Computed values

At the DFT-r2SCAN level, S_Si at the coincidence interface of B20 CoSi(001) with O-terminated α-quartz SiO2(0001) (solute at the most open of the Si sites, 1.54 nm² of interface per solute, matching 8:7 surface unit cells, rotated 0°, SiO2 at 2.9% and 1.8% strain) (remark: not checked against measurements; an idealized interface, with no sites tried inside the SiO2; the partner has distorted; the host has moments that may be an artifact; the interface was relaxed in a higher electronic state; the solute relaxes over 1 Å off that site) shows an energy of the segregated solute minus that of the solute on a substitutional site in bulk CoSi of -2.23 eV.
At the RPBE//rev-vdW-DF2 level, the surface dissociation step CH3OH* + * → CH2OH* + H* on Al/Ni-terminated NiAl(110) shows an activation energy from the adsorbed reactant of 1.61 eV and a transition-state energy relative to the gas-phase reactant of 1.41 eV.